Calculated properties

formula	space group	theory	calculated lowest direct band-to-band transition energy minus band gap in DD-RSH-CAM [eV]
Ag2SrSiS4	I-42m	DD-RSH-CAM with spin-orbit coupling	0.60
rock-salt AgCl	-	DD-RSH-CAM with spin-orbit coupling	2.02
BaCuSF	P4/nmm	DD-RSH-CAM with spin-orbit coupling	0.00
barium hafnium tin oxide (Ba2HfSnO6)	Fm-3m	DD-RSH-CAM with spin-orbit coupling	0.00
strontium hafnium oxide (Sr2HfO4)	P21/c	DD-RSH-CAM with spin-orbit coupling	0.00
AgC	P-6m2	DD-RSH-CAM with spin-orbit coupling	1.62
LiAgIn2Se4	I-4	DD-RSH-CAM with spin-orbit coupling	0.00
sodium cadmium chloride (NaCdCl3)	R-3	DD-RSH-CAM with spin-orbit coupling	0.09
Cs2Se	I4/mmm	DD-RSH-CAM with spin-orbit coupling	0.22
BiTeF	P63mc	DD-RSH-CAM with spin-orbit coupling	0.29
Pb2YF7	C2/c	DD-RSH-CAM with spin-orbit coupling	0.07
NaLu2AuO4	R-3m	DD-RSH-CAM with spin-orbit coupling	0.08
RaBaSiS4	Pnma	DD-RSH-CAM with spin-orbit coupling	0.01
thallium bismuth chloride (Tl3BiCl6)	P21/c	DD-RSH-CAM with spin-orbit coupling	0.00
(NH4)2(Br3)Br	P2221	DD-RSH-CAM with spin-orbit coupling	0.00
lithium strontium nitride (LiSrN)	P42/mmc	DD-RSH-CAM with spin-orbit coupling	0.60
CsSnBrCl2 perovskite	P4/mmm	DD-RSH-CAM with spin-orbit coupling	0.00
RbPF6	R-3	DD-RSH-CAM with spin-orbit coupling	0.00
lithium beryllium hydride (LiBeH3)	C2/c	DD-RSH-CAM	0.55
K2AgBi intermetallic	Cmcm	DD-RSH-CAM with spin-orbit coupling	0.11
NaCl-type KH	-	DD-RSH-CAM	0.00
rubidium silver carbide (RbAgC2)	P4/mmm	DD-RSH-CAM with spin-orbit coupling	0.21
rubidium tin chloride (Rb4SnCl6)	R-3c	DD-RSH-CAM with spin-orbit coupling	0.01
RbAgSe	P63/mmc	DD-RSH-CAM with spin-orbit coupling	0.00
ordered Ga0.5Al0.5P	P-4m2	DD-RSH-CAM with spin-orbit coupling	0.05
NaGe3P3	Pmc21	DD-RSH-CAM with spin-orbit coupling	0.26
lithium cadmium aluminum sulfide (LiCd2AlS4)	I-4	DD-RSH-CAM with spin-orbit coupling	0.00
Ag2GeS3	Cmc21	DD-RSH-CAM with spin-orbit coupling	0.17
rubidium tin antimonide (Rb2SnSb2)	Ibam	DD-RSH-CAM with spin-orbit coupling	0.12
ordered Mg0.8Cd0.2S	I-4	DD-RSH-CAM with spin-orbit coupling	0.00
alpha-AlF3	R-3c	DD-RSH-CAM	0.00
monazite-type CaSO4	-	DD-RSH-CAM	0.00